Q: What does DFT (PBEsol) give for rutile MgF2 (P42/mnm)?
A: The lowest ω_opt(Γ) (< 0 if imaginary) is 83.30 cm⁻¹, the orientation-averaged phonon thermal conductivity at 300 K is 20.16 W/(m·K), the κL perpendicular to c at 300 K is 16.75 W/(m·K), the lattice thermal conductivity κL along c at 300 K is 26.97 W/(m·K) and the orientation-averaged phonon thermal conductivity at 300 K for isotopically pure material is 20.44 W/(m·K).
Experiment gives it a thermal conductivity of 0.151 W/(cm K) (293 K), a thermal conductivity of 21 W/(m K) (single crystal, in the basal plane) and a thermal conductivity of 0.21 W/(cm K) (single crystal, along c, at 273 or 293 K).

Q: What does EAM (force field) give for β-TiCu3 (-0.5% uniaxial strain along [100])?
A: The lowest ω_opt(Γ) (< 0 if imaginary) is 74.10 cm⁻¹.

Q: What does SevenNet-0 (machine-learned potential) give for TaPtAl (F-43m, No. 216)?
A: The lowest ω_opt(Γ) (< 0 if imaginary) is 143.0 cm⁻¹.

Task: estimate the r²SCAN+D3(BJ)-ATM result for CsClF6 (R-3, No. 148) (-0.8% biaxial strain in the (0001) plane).
Answer: lowest ω_opt(Γ) (< 0 if imaginary) 73.34 cm⁻¹, mean high-frequency relative permittivity 2.479, orientationally averaged refractive index in the long-wavelength limit 1.575 and birefringence n∥ − n⊥ relative to the optic axis 0.012